Simulation summary

With PBEsol on rescaled r2SCAN geometries, we obtain for interstitial Br (Br(i)) diffusion in orthorhombic Ni2Si in Pnma, orthorhombic (at rest Br takes a site of Si and pushes that atom out) (remark: not checked against measurements; the whole cell distorts with the interstitial, so it may depend much on the cell's size; the small cell strains the interstitial, raising its energy; the small cell strains the saddle, raising its energy; the whole cell distorts at a saddle, so it may depend much on the cell's size; an unconverged hop may be higher; a lower path may have been missed) a diffusion barrier along [010] without ZPE correction of 0.85 eV and an E_m along [010] (incl. r2SCAN ZPE) of 0.85 eV.